Simulation summary

Compound, System, Functional, Remark, Result
baddeleyite (ZrO2), "defect pair of a Ga substitutional on Zr and a C substitutional on O, charge +3, at a 3-fold site of O, C1 symmetry, local vibrational mode: the 2nd highest of 3", RPBE at r2SCAN's lattice, "its lab check passed, but had no case like this", harmonic frequency 1395 cm⁻¹
"HfO2(-111) (monoclinic, hydroxylated, terminal OH 2.3/nm², bridging OH 2.3/nm²)", "band of the antisymmetric Hf-O stretch of O bonded to four Hf (mixed with the Hf-O stretch of OH bonded to two Hf; one mode per cell) at the reacting site after the step O-HfCl3* + H2O → O-HfCl2(OH)* + HCl (earlier: HfCl4 binds at O-H and loses Cl as HCl), 1.3 nm² supercell", rev-vdW-DF2, "such values missed their lab check in r2SCAN+rVV10; the product may have lower forms; less sure, as it couples to atoms that were held", harmonic vibrational frequency 504 cm⁻¹
bixbyite Y2O3, "defect pair of an O vacancy and a Si substitutional on Y, charge +3, C1 symmetry, local vibrational mode: the 3rd highest of 4, mainly a stretch of O-Si", r²SCAN, "its lab check passed, but had no case like this", "harmonic frequency 769 cm⁻¹; harmonic LVM frequency ω with ³⁰Si instead of ²⁸Si as the defect Si atom 762 cm⁻¹; ω_harm (¹⁶O→¹⁸O, one O at 1.69 Å from defect Si) 739 cm⁻¹"
α-cristobalite SiO2(101) with 4.9 single silanols per nm², "loss peak (mostly the O-H stretch of weakly hydrogen-bonded OH bonded to Si; the 3rd highest in wavenumber of 3 such) in the infrared difference spectrum (after less before, reacting groups only, field normal to the surface, 20 cm-1 line width) of the step O-MoOCl3* + H2O → O-MoOCl2(OH)* + HCl (earlier: MoOCl4 binds at O-H and loses Cl as HCl), 1.6 nm² cell", r2SCAN+rVV10, such values missed their lab check in r2SCAN+rVV10; the product may have lower forms, harmonic vibrational frequency 3731 cm⁻¹